[DFT-PBEsol] tetragonal ordered Ba₀.₅Sr₀.₅Zr₀.₅Ti₀.₅O₃ (space group I-4): unit cell dimension a = 5.700 Å, c-axis lattice parameter = 8.117 Å, volumetric mass density = 5.794 g/cc, average nearest-neighbour interatomic distance = 2.130 Å, minimum nearest-neighbour distance = 1.968 Å
[SevenNet-0 (machine-learned potential)] (010)-oriented orthorhombic Nb₂O₅ surface (space group Pmmn), 12.9-Å-thick slab: specific surface energy = 0.6 J/m2
[DFT-PBE] GeHfO4 (space group P21/m), (010) surface, 3.9 Å film: ionisation energy = 7.4 eV
[HSE06@PBE] monoclinic SnSSe (space group C2/m), sheet, 1-layer: ionisation energy = 6.6 eV